Computed values

Formula	Case	Theory	Remark	Solution energy (taking up corundum and H2O and giving off monoclinic HfO2) [eV per Al]	Change on doping in the vacuum-level step (face near the dopants minus far face) [eV]
free-standing HfO2 slab (parent phase: tetragonal P42/nmc, orientation: (101), cation layers: 6)	indexed on a 3.6 × 3.6 × 5.2 Å cell, bare, doped with 1 Al for Hf and 1 interstitial H per 45 Å² cell, dopants in the outermost cation layer	PBEsol on r2SCAN+rVV10 geometries	not checked against measurements; includes the doped film's leaving its phase	-0.975	-2.56